Compound	Symmetry	Method	Energy to give off solid As [eV per As atom]	Mass that the first step gives off as As [%]
chalcopyrite cadmium silicon arsenide	-	r2SCAN	0.38	34.4
LaAsTe	No. 62	r2SCAN	0.22	14.6